Calculated properties

Compound & Case & Functional & Remark & Thermodynamically stable charge state with EF at the 4H-SiC valence band maximum [e] & Stable charge state at the CBM of 4H-SiC [e] \\
\hline
V_O decorated with 2 H near the interface between SiO2 and the (11-20) face of 4H-SiC & 0.6 angstroms inside the SiO2 (amorphous) from interface 1 & r2SCAN & one site in one model; shallow levels aren't counted; the passivant doesn't stay bonded at the defect; the defect moves or rebonds away from this site & 1 & 0.00 \\